First-principles data

| crystal | system | theory | remark | result |
|---|---|---|---|---|
| CH4* decomposition to CH3* + H* on the Si termination of C49-TiSi2(021) in the a < c < b cell setting | - | rev-vdW-DF2 | not checked against measurements | ΔEr (each adsorbed species calculated separately) -0.53 eV |
| Cl⁺ fragment ion production via e⁻ + IrF2Cl → IrF2 + Cl⁺ + 2e⁻ in the gas phase | - | B2GP-PLYP-D3(BJ)//ωB97X-D3(BJ) | not checked against measurements | 0 K thermochemical threshold energy 15.39 eV |
| 4H-SiC | V_{C}–V_{C} complex, 4H polytype, charge -2, on the C site with 4 Si at 1.89 Å, atom: C with 4 Si at 1.85 to 2.25 Å, 3.0 Å from the defect | PBEsol ΔSCF on r2SCAN geometries | such values missed their lab check | C 1s BE shift referenced to the same crystallographic site in the pristine host -1.17 eV; C 1s core-level shift with respect to the site-averaged pristine bulk value -1.20 eV |
| wurtzite GaN with 16.7% Er on the cation sublattice | fully relaxed, one Ga40Er8N48 SQS, uniform switching through the layered hexagonal (P6_3/mmc) structure | DFT-PBEsol | not checked against measurements | transition-state energy for polarization switching, relative to the initial polar state 333.5 meV per formula unit; relative energy of the reversed state (initial state = 0, dopants not redistributed) 2.1 meV per formula unit; c-axis spontaneous polarization, half the polarization change on switching 121.5 μC cm⁻² |
| clean m-ZrO2(-111) | ligand transfer O* + SOCl2 → O-SOCl* + Cl*, which hands Cl to a top Zr atom (originally bonded to 6 O), 1.33 nm² supercell | r2SCAN+rVV10 | - | r(Cl-Zr) at the TS, bond formed 2.57 angstrom; r(S-O) at the TS, bond formed 1.64 angstrom; S-Cl separation at the saddle point (bond broken in the reaction) 2.56 angstrom; lower bound for the TS imaginary mode (magnitude) 122 1/cm |
| Co(CO)(OH2)⁺ + NO⁻ channel in the electron-impact ion-pair dissociation of gas-phase Co(CO)(NO)(OH2) | - | ωB97M-V//ωB97X-D3(BJ) | not checked against measurements; unsure, as CCSD(T) disagrees; spin-contaminated | 0 K thermochemical threshold energy 7.34 eV |
| gaseous MoOCl | 10 Pa in 100 Pa of N2 | unimolecular rate theory on r2SCAN-D4//PBE0-D3(BJ) | the same calculation in ωB97M-V missed its lab check on main-group rates | log k upper limit (base 10, k in s⁻¹) for total one-step unimolecular decomposition at 100 °C -54.4; log k upper limit (base 10, k in s⁻¹) for total one-step unimolecular decomposition at 200 °C -40.9; log k upper limit (base 10, k in s⁻¹) for total one-step unimolecular decomposition at 300 °C -32.1; log k upper limit (base 10, k in s⁻¹) for total one-step unimolecular decomposition at 400 °C -26.0 |
| polar orthorhombic (Pca21) HfO2 with Ce on 6.25% of the cation sites | (111) film at -3% biaxial strain, one quasi-random Hf30Ce2O64 cell, single domain, axis 1 the long one and 3 along the polarization as counted from fluorite | r2SCAN+rVV10 | - | frozen-ion piezoelectric stress coefficient e33 0.64 C m⁻²; ion-relaxation contribution to e33 -2.77 C m⁻²; C33 (clamped-ion) 483 GPa |
| amorphous ternary oxide containing indium and gallium in a mole ratio of 2 to 1 | In atom (bonded to 6 O; 2.64 Å from the defect) at interstitial H (charge -1; as a hydroxyl; nearest metals Ga at 2.4 Å, In at 2.5 Å, Ga at 2.6 Å, In at 2.6 Å and In at 2.7 Å) | DFT (r2SCAN) | such values missed their lab check, which had only other elements; a learned potential made the glass; metals trap two of the electrons, and in HSE06 such forms are almost never as stable as charge +1 | quadrupole coupling constant C_Q of ¹¹⁵In -435 MHz; EFG tensor asymmetry 0.10 |
| the reaction Al(CH3)2Cl* + TiF4* → Al(CH3)2ClF* + TiF3* on Al-terminated γ-TiAl(110) | - | rev-vdW-DF2 | this method missed its lab check; a much lower path may exist | Ea relative to separately adsorbed reactants 1.65 eV |
| anatase-phase TiO2 with 2 Al substituted for Ti and 1 O atom removed in a cell of 8 formula units | lowest arrangement found, (101) film at 0% biaxial strain, space group P-1, the ideal anatase cell's axes | DFT-PBEsol | the same calculation in r2SCAN+rVV10 missed its lab check; the anatase cell is partly reconstructed; for one orientation of the dopants; r2SCAN+rVV10 missed a lab check of how strain shifts anatase's soft mode | frequency of the soft mode polarized along a 355 1/cm; soft-mode wavenumber along b 66 1/cm; soft-mode frequency ωs in the c direction 66 1/cm; proportion of the ionic dielectric response along a arising from the soft phonon 0.11; fractional soft-mode contribution to ε_ion along b 0.19; ratio of the soft-mode dielectric strength to the ionic permittivity along c 0.13 |
| clean 2×1-reconstructed Si(001) surface | band of the rock of CH3 bonded to Si (mixed with the twist of SiH2 bonded to C and Ge; the higher in wavenumber of 2 such; one mode per cell) at the reacting site after the step SiH3CH3(g) → SiH2CH3* + H* (at neighbouring atoms of two dimers in one row (bare Si and bare Ge)), 2.4 nm² surface cell | r2SCAN+rVV10 | the product may have lower forms | vibrational frequency in the harmonic approximation 889 1/cm; harmonic wavenumber with deuterium substituted for hydrogen 688 1/cm |
| freestanding polar orthorhombic (Pmn2_1) HfO2 (101) slab with 6 cation layers | indexed on a 3.4 × 5.1 × 3.8 Å cell, 1×2 cell, with 1 × (O²⁻ added on the positive face and O²⁻ taken off on the negative face) per 52 Å² cell | one-shot HSE06 on r2SCAN+rVV10 orbitals and geometries | not checked against measurements; includes the effect of the field from its faces' net charge; it may have no barrier to the lower form; rough, as the bare film leaves this phase; only metastable | reaction energy per pair of charges placed on the surfaces, relative to the clean slab (negative if favourable) 4.157 eV |
| one Ga atom on free-standing monolayer 1T-PtS2 with one S vacancy in the upper face | - | HSE06+rVV10 on r2SCAN+rVV10 geometries | the same calculation in r2SCAN+rVV10 missed its lab check; may not be converged | transition-state energy for penetration relative to the free atom -1.52 eV; saddle-point energy for permeation through the sheet, relative to an adatom on the pristine sheet 0.21 eV |
| polar orthorhombic (Pca21) Hf0.5Zr0.5O2 with Sn on 18.8% of the cation sites | stress-free, one quasi-random Hf13Zr13Sn6O64 cell, uniform polarization reversal through the tetragonal structure | DFT (r2SCAN) | not checked against measurements | transition-state energy for polarization switching, relative to the initial polar state 50.8 meV per formula unit; relative energy of the reversed state (initial state = 0, dopants not redistributed) 2.3 meV per formula unit; c-axis spontaneous polarization, half the polarization change on switching 40.4 μC cm⁻² |
| oxygen vacancy in amorphous In–Zn–O (In:Zn = 5:1) | EF at the CBM, referenced to ½O2 | DFT (r2SCAN) | a learned potential made the glass; not checked against measurements | σ(E_f) over sites, q = +2 0.63 eV |